Computed values

| Formula | Symmetry | Method | Result |
|---|---|---|---|
| LaNi5Si2 | Immm | DFT (r2SCAN) | atomic volume 13.9 Å3/atom |
| In3SnBi4 | C2/m | r2SCAN+rVV10 | absorptive part of the interband relative permittivity at 0.5 eV 172; absorptive part of the interband relative permittivity at 0.75 eV 104; absorptive part of the interband relative permittivity at 1 eV 60; absorptive part of the interband relative permittivity at 1.25 eV 42; absorptive part of the interband relative permittivity at 1.5 eV 33; absorptive part of the interband relative permittivity at 2 eV 25 |
| CaAu2Zn2In | P-3m1 | DFT (r2SCAN) | principal component of the electric field gradient at the calcium site -0.31 ×10²¹ V/m²; η of the EFG at Ca 0.00; size of the Ca NMR quadrupolar coupling CQ 0.305 MHz; highest nuclear quadrupole resonance frequency of calcium 0.065 MHz; principal component of the electric field gradient at the zinc site 7.44 ×10²¹ V/m²; η of the EFG at Zn 0.00 |
| MnCoSn4 | I422 | DFT (r2SCAN) | shortest Mn–Co distance 2.68 Å; shortest Mn–Sn distance 2.81 Å |
| Ba₃Sr₂InAl₅ | P6̄m2 | DFT (r2SCAN) | average Bader charge of Ba 1.03 e; average Bader charge of Sr 1.24 e; average Bader charge of In -1.88 e; average Bader charge of Al -0.74 e |
| Ni₃Sn₂V(PO₄)₆ | R3 | r2SCAN+U | m(V) 0.82 Bohr magnetons |
| GeBr₂F₁₀ | P2₁/c | r2SCAN+rVV10 | average Bader charge of Ge 2.79 e; average Bader charge of Br 1.63 e; average Bader charge of F -0.61 e |
| Sr6Au3N | P21/c | DFT (r2SCAN) | average volume of strontium atoms by Bader partitioning 23.2 Å³; average volume of gold atoms by Bader partitioning 50.5 Å³; average volume of nitrogen atoms by Bader partitioning 23.1 Å³ |